| Crystal | Symmetry | System | Functional | Remark | Result |
|---|---|---|---|---|---|
| CaH₆IrRb | P6₃mc, no. 186 | - | r²SCAN | - | theoretical band gap 4.12 eV |
| ordered PtSe₀.₂₅S₀.₇₅ | P4̄m2, no. 115 | temperature: 300 | Boltzmann equation in PET-MAD, on a structure that the potential relaxed and DFT didn't | - | coherence fraction κC/κL at 300 K (MLIP, BTE) 0.0 %; proportion of heat-carrying phonon scattering due to 4-phonon interactions at 300 K (Peierls-Boltzmann equation, machine-learning force field) 9 %; phonon MFP at 50% of cumulative κL at 300 K from the Boltzmann transport equation with an MLIP 154.1 nm |
| B20 SiTc | - | - | r²SCAN | - | cell volume per atom 13.3 Å3/atom |
| Y3SeI2 | R-3m | - | r²SCAN+rVV10 | - | net spin moment 0.00 μB/atom |
| BaCuNiP₂ | I4̄m2, no. 119 | wavelength: 633, thickness: 10 | PBEsol | - | colour coordinate b* 8; C*ab 9; α_sol (flat surface) 47 %; light transmittance τv of a layer of thickness 10 nm under daylight illumination 51 %; spectral width of the hyperbolic region 0.00 eV; absolute reflectance anisotropy between polarizations at 633 nm 10 points |
| Mg4ScPS4 | Cmmm | - | a calculation of effective masses (r²SCAN on HSE06's structure, without spin-orbit coupling) | - | hole effective mass in the heaviest direction 8.31 m_0; VB1–VB2 splitting at the VBM 0.15 eV; minimum interband spacing to the next-higher band over near-edge electron states 0.64 eV; smallest separation ΔE_min to the next band for near-edge hole states 0.14 eV; splitting between the spin-up and spin-down conduction band minima 0.00 eV; abs(Ev↑ − Ev↓) 0.00 eV |
| Cu₈Li₁₅Sn₆ | Fm3̄m, no. 225 | - | r²SCAN | - | α_sol (flat surface) 36 %; plasmonic FOM (−Re ε/Im ε) at 633 nm 0.65; R at 633 nm 60 %; light transmittance τv of a layer of thickness 10 nm under daylight illumination 43 %; absolute reflectance anisotropy between polarizations at 633 nm 0 points; second-largest principal plasma energy ħω_p as a fraction of the largest 1 |
| Ca8Si19O40F12 | P2 | - | r²SCAN | - | net spin moment 0.00 μB/atom |
| Au₃CsSe₂ | P3̄m1, no. 164 | - | an independent-particle absorption spectrum (r²SCAN+rVV10, shifted to HSE06's gap) | by direct transitions alone, 0.20 eV above the indirect gap | photon energy at which the absorption coefficient reaches 1 μm⁻¹ 2.66 eV |
| ZrAuGa | F-43m | - | r²SCAN | - | ion-clamped dielectric constant 19.66; frequency of the lowest-lying optic mode at the zone centre 165 cm⁻¹; maximum vibrational wavenumber 206 cm⁻¹ |
| AgBi₂O₄Rb | C2/m, no. 12 | - | r²SCAN, of the electrons alone, at long wavelengths | - | index of refraction 2.077; birefringence Δn 0.441 |
| AuLi₁₀N₃ | Pmmm, no. 47 | - | r²SCAN+rVV10 | - | ρ_calc 2.98 g/cm³; decomposition energy (negative if stable) 40 meV/atom; cohesive energy Ec 2.88 eV per atom |